{"compound": "Nb6Si2CN3", "space_group": "Amm2", "method": "r2SCAN", "remark": "doubtful: the cell and its end members may not have kept one structure", "mixing energy relative to Nb2CN and Nb2SiN in the Amm2 structure [meV atom⁻¹]": 164.9}